crystal  space group  functional  result
rhombohedral Mn2CoGa  R-3m  DFT (r2SCAN)  density 7.71 g/cm³; cohesive energy 3.69 eV/atom; states at Fermi level 0.38 per eV per atom
monoclinic LiCr5S8  C2/m  DFT (r2SCAN)  largest atomic moment 3.05 μB; size of the spin polarisation at Fermi level 100 %